YPd3As2 (P-3m1)
functional: r²SCAN
Fermi-level DOS projected onto Y 4d orbitals (per eV per Y atom): 0.55
Fermi-level DOS projected onto Pd 4d orbitals (per eV per Pd atom): 0.40
Fermi-level DOS projected onto As 4s orbitals (per eV per As atom): 0.052
Fermi-level DOS projected onto As 4p orbitals (per eV per As atom): 0.45

Ga1 In2 Mg8 (Immm, No. 71)
functional: r²SCAN
Fermi-level DOS projected onto In 5s orbitals (per eV per In atom): 0.046
Fermi-level DOS projected onto In 5p orbitals (per eV per In atom): 0.43
Fermi-level DOS projected onto Ga 4s orbitals (per eV per Ga atom): 0.048
Fermi-level DOS projected onto Ga 4p orbitals (per eV per Ga atom): 0.39

YSc4Pd5 (P4/mmm)
functional: r²SCAN
Fermi-level DOS projected onto Y 4d orbitals (per eV per Y atom): 0.60
Fermi-level DOS projected onto Sc 3d orbitals (per eV per Sc atom): 0.61
Fermi-level DOS projected onto Pd 4d orbitals (per eV per Pd atom): 0.14

Dy4 In1 Rh1 (F-43m, No. 216)
functional: r²SCAN
Fermi-level DOS projected onto Dy 5d orbitals (per eV per Dy atom): 0.55
Fermi-level DOS projected onto Rh 4d orbitals (per eV per Rh atom): 0.14
Fermi-level DOS projected onto In 5s orbitals (per eV per In atom): 0.009
Fermi-level DOS projected onto In 5p orbitals (per eV per In atom): 0.29

As1 Ba2 Ga1 Sb1 (P2$_1$/m, No. 11)
functional: r2SCAN+rVV10
Fermi-level DOS projected onto As 4p orbitals (per eV per As atom): 0.19

Al11 Cu9 Ni4 (Cmmm, No. 65)
functional: r²SCAN
Fermi-level DOS projected onto Ni 3d orbitals (per eV per Ni atom): 0.24
Fermi-level DOS projected onto Cu 3d orbitals (per eV per Cu atom): 0.066
Fermi-level DOS projected onto Al 3p orbitals (per eV per Al atom): 0.21

Ca12 Sr1 Zn6 (Im-3, No. 204)
functional: r²SCAN
Fermi-level DOS projected onto Sr 4d orbitals (per eV per Sr atom): 1.09
Fermi-level DOS projected onto Ca 3d orbitals (per eV per Ca atom): 0.65
Fermi-level DOS projected onto Zn 3d orbitals (per eV per Zn atom): 0.005

Cu1 Ge2 La1 Pd1 (P4/nmm, No. 129)
functional: r²SCAN
Fermi-level DOS projected onto La 5d orbitals (per eV per La atom): 0.44
Fermi-level DOS projected onto La 4f orbitals (per eV per La atom): 0.094
Fermi-level DOS projected onto Pd 4d orbitals (per eV per Pd atom): 0.21
Fermi-level DOS projected onto Cu 3d orbitals (per eV per Cu atom): 0.11
Fermi-level DOS projected onto Ge 4s orbitals (per eV per Ge atom): 0.045
Fermi-level DOS projected onto Ge 4p orbitals (per eV per Ge atom): 0.36

Zr3RuRh2Ga3 (P-62m)
functional: r²SCAN
Fermi-level DOS projected onto Zr 4d orbitals (per eV per Zr atom): 0.73
Fermi-level DOS projected onto Ru 4d orbitals (per eV per Ru atom): 0.36
Fermi-level DOS projected onto Rh 4d orbitals (per eV per Rh atom): 0.34
Fermi-level DOS projected onto Ga 4s orbitals (per eV per Ga atom): 0.014
Fermi-level DOS projected onto Ga 4p orbitals (per eV per Ga atom): 0.44

Mo1 Re1 Ti1 (Cmcm, No. 63)
functional: r²SCAN
Fermi-level DOS projected onto Ti 3d orbitals (per eV per Ti atom): 0.32
Fermi-level DOS projected onto Mo 4d orbitals (per eV per Mo atom): 0.36
Fermi-level DOS projected onto Re 5d orbitals (per eV per Re atom): 0.28

Ti2Zn2GaAl (P-6m2)
functional: r²SCAN
Fermi-level DOS projected onto Ti 3d orbitals (per eV per Ti atom): 0.85
Fermi-level DOS projected onto Zn 3d orbitals (per eV per Zn atom): 0.013
Fermi-level DOS projected onto Ga 4s orbitals (per eV per Ga atom): 0.005
Fermi-level DOS projected onto Ga 4p orbitals (per eV per Ga atom): 0.069
Fermi-level DOS projected onto Al 3p orbitals (per eV per Al atom): 0.094

Y4GeP3 (Pm-3m)
functional: r²SCAN
Fermi-level DOS projected onto Y 4d orbitals (per eV per Y atom): 0.20
Fermi-level DOS projected onto Ge 4s orbitals (per eV per Ge atom): 0.006
Fermi-level DOS projected onto Ge 4p orbitals (per eV per Ge atom): 0.87
Fermi-level DOS projected onto P 3p orbitals (per eV per P atom): 0.15

Ir7 La2 (R-3m, No. 166)
functional: r²SCAN
Fermi-level DOS projected onto La 5d orbitals (per eV per La atom): 0.27
Fermi-level DOS projected onto La 4f orbitals (per eV per La atom): 0.068
Fermi-level DOS projected onto Ir 5d orbitals (per eV per Ir atom): 0.94

Pt2 Sn3 (P6$_3$/mmc, No. 194)
functional: r²SCAN
Fermi-level DOS projected onto Pt 5d orbitals (per eV per Pt atom): 0.19
Fermi-level DOS projected onto Sn 5s orbitals (per eV per Sn atom): 0.082
Fermi-level DOS projected onto Sn 5p orbitals (per eV per Sn atom): 0.25

W9CoAl3C3 (P63/mmc)
functional: r²SCAN
Fermi-level DOS projected onto W 5d orbitals (per eV per W atom): 0.61
Fermi-level DOS projected onto Co 3d orbitals (per eV per Co atom): 0.78
Fermi-level DOS projected onto Al 3p orbitals (per eV per Al atom): 0.060
Fermi-level DOS projected onto C 2p orbitals (per eV per C atom): 0.074

La1 Pd5 Sc4 (P4/mmm, No. 123)
functional: r²SCAN
Fermi-level DOS projected onto La 5d orbitals (per eV per La atom): 0.87
Fermi-level DOS projected onto La 4f orbitals (per eV per La atom): 0.079
Fermi-level DOS projected onto Sc 3d orbitals (per eV per Sc atom): 0.57
Fermi-level DOS projected onto Pd 4d orbitals (per eV per Pd atom): 0.13

Cr1 Na3 S6 Ti2 (C2/m, No. 12)
functional: r²SCAN
Fermi-level DOS projected onto Cr 3d orbitals (per eV per Cr atom): 0.20
Fermi-level DOS projected onto Ti 3d orbitals (per eV per Ti atom): 1.45
Fermi-level DOS projected onto S 3p orbitals (per eV per S atom): 0.070

Ag1 Se3 (I4/mmm, No. 139)
functional: r²SCAN
Fermi-level DOS projected onto Ag 4d orbitals (per eV per Ag atom): 0.068
Fermi-level DOS projected onto Se 4p orbitals (per eV per Se atom): 0.26

Au2 Pt1 (I4/mmm, No. 139)
functional: r²SCAN
Fermi-level DOS projected onto Pt 5d orbitals (per eV per Pt atom): 0.54
Fermi-level DOS projected onto Au 5d orbitals (per eV per Au atom): 0.13

Co2 Cu1 La4 (Cmcm, No. 63)
functional: r²SCAN
Fermi-level DOS projected onto La 5d orbitals (per eV per La atom): 0.90
Fermi-level DOS projected onto La 4f orbitals (per eV per La atom): 0.089
Fermi-level DOS projected onto Co 3d orbitals (per eV per Co atom): 0.31
Fermi-level DOS projected onto Cu 3d orbitals (per eV per Cu atom): 0.052

Au4 Bi2 Sr3 (C2/m, No. 12)
functional: r2SCAN+rVV10
Fermi-level DOS projected onto Sr 4d orbitals (per eV per Sr atom): 0.22
Fermi-level DOS projected onto Au 5d orbitals (per eV per Au atom): 0.089
Fermi-level DOS projected onto Bi 6s orbitals (per eV per Bi atom): 0.012
Fermi-level DOS projected onto Bi 6p orbitals (per eV per Bi atom): 0.47

Ag1 Cu1 La1 Y1 (P4mm, No. 99)
functional: r²SCAN
Fermi-level DOS projected onto La 5d orbitals (per eV per La atom): 1.22
Fermi-level DOS projected onto La 4f orbitals (per eV per La atom): 0.12
Fermi-level DOS projected onto Y 4d orbitals (per eV per Y atom): 0.77
Fermi-level DOS projected onto Cu 3d orbitals (per eV per Cu atom): 0.11
Fermi-level DOS projected onto Ag 4d orbitals (per eV per Ag atom): 0.056

Ca1 La1 Ni1 (Cmcm, No. 63)
functional: r²SCAN
Fermi-level DOS projected onto Ca 3d orbitals (per eV per Ca atom): 0.50
Fermi-level DOS projected onto La 5d orbitals (per eV per La atom): 1.08
Fermi-level DOS projected onto La 4f orbitals (per eV per La atom): 0.088
Fermi-level DOS projected onto Ni 3d orbitals (per eV per Ni atom): 0.29

Ca3 Ni1 Pd1 (P2$_1$/m, No. 11)
functional: r²SCAN
Fermi-level DOS projected onto Ca 3d orbitals (per eV per Ca atom): 0.32
Fermi-level DOS projected onto Ni 3d orbitals (per eV per Ni atom): 0.62
Fermi-level DOS projected onto Pd 4d orbitals (per eV per Pd atom): 0.055